DFT results

(11-20)-oriented Al3RhZr2 surface [R-3m] / r2SCAN / surface energy 1.94 J m⁻²
(11-23)-oriented Ga4CdSb4Se surface [R3m] / r2SCAN / surface energy 0.63 J m⁻²
Sc5Pd4Si6 [Immm], (123) surface / r2SCAN+rVV10 / surface energy 1.79 J m⁻²
(001)-oriented ordered SrZr0.75Ti0.25O3 surface [P4/mmm] / r2SCAN / surface energy 1.08 J m⁻²
(20-21)-oriented Cd2BaP2 surface [P-3m1] / r2SCAN / surface energy 0.57 J m⁻²
(011)-oriented iron(III) tantalate surface [P2/c] / r2SCAN / surface energy 1.08 J m⁻²
(100)-oriented double perovskite WCaSr2O6 surface [P2_1/c] / r2SCAN+rVV10 / surface energy 1.45 J m⁻²
P2H [C2/m], (40-1) surface / r2SCAN+rVV10 / surface energy 0.19 J m⁻²
Ta3SiN4 [Pm-3m], (211) surface / r2SCAN / surface energy 0.11 J m⁻²
(116)-oriented Al2Ir3Ti surface [P4/mmm] / r2SCAN / surface energy 2.52 J m⁻²
(221)-oriented V6TiGe surface [Pm-3] / r2SCAN / surface energy 2.54 J m⁻²
(01-12)-oriented sodium cyanate surface [R3m] / r2SCAN+rVV10 / surface energy 0.28 J m⁻²
(121)-oriented Zn4Cu4Ca3 surface [Immm] / r2SCAN / surface energy 0.86 J m⁻²
CaSbO2Cl [P21/m], (100) surface / r2SCAN+rVV10 / surface energy 0.42 J m⁻²
AgZnGaPo3 [Cm], (010) surface / r2SCAN+rVV10 / surface energy 0.32 J m⁻²
Ti6Ni7Al16 [Fm-3m], (110) surface, no spin / r2SCAN / surface energy 1.93 J m⁻²